{"compound": "gas-phase dissociative electron attachment e⁻ + Ti(OMe)4(AsH3) → Ti(OMe)3(AsH3) + OCH3⁻", "method": "B2GP-PLYP-D3(BJ)//ωB97X-D3(BJ)", "remark": "not checked against measurements", "thermochemical threshold energy at 0 K [eV]": 2.74}
{"compound": "gas-phase ion-pair production with cation rearrangement (e⁻ + ZrCl3(NiPr2) → ZrCl3⁻ + NiPr2⁺ + e⁻)", "method": "r2SCAN-D4//ωB97X-D3(BJ)", "remark": "not checked against measurements; a ground state's spin is unsure", "thermochemical threshold energy at 0 K [eV]": 7.22}
{"compound": "polar dissociation of an isolated AsCl2(NiPr2) molecule to AsCl(NiPr2)⁺ and Cl⁻ by electron impact", "method": "B2GP-PLYP-D3(BJ)//ωB97X-D3(BJ)", "remark": "not checked against measurements", "thermochemical threshold energy at 0 K [eV]": 6.22}
{"compound": "gas-phase dissociative electron attachment e⁻ + MgCp(SiH3) → Mg(SiH3)⁻ + Cp", "method": "B2GP-PLYP-D3(BJ)//ωB97X-D3(BJ)", "remark": "not checked against measurements", "thermochemical threshold energy at 0 K [eV]": 2.51}